Calculated properties

We ran PBE+U on EuRh9Ge4 (space group I4/mcm) and found that its net magnetization is 0.50 μB/atom.